Simulation summary

## glassy SiO₂, reaction Si-O + H2O → Si-OH + H-O of one molecule with one Si-O bond, at one 1.63 Å bond picked as typical, with the attacked Si bonded to 4 O, and the leaving O to 2 Si at an angle of 142° to the bond, in the product
r2SCAN+rVV10 results
remark: a learned potential made the glass
separation between the Si under attack and the departing O: 2.79 Å
distance of the molecule's oxygen atom from the attacked silicon atom: 1.63 Å
distance between the attacking molecule's oxygen and the transferring hydrogen: 3.40 Å
distance between the leaving O and the transferred H: 0.97 Å

## elementary step cyclo[CH(O)CH₂CH₂CHCHCH₂CH₂CH]* → 1,5-COD* + O* over Cu(111), cod: 1,5-cyclooctadiene
harmonic transition-state theory on rev-vdW-DF2 results
remark: this method missed its lab check on barriers
log10(kf/s⁻¹) at 200 °C: 5.8
log10(kf/s⁻¹) at 300 °C: 7.1
log10(kf/s⁻¹) at 400 °C: 8.1
300 °C reverse rate constant per site at unit coverages, log10(k/s⁻¹): 5.2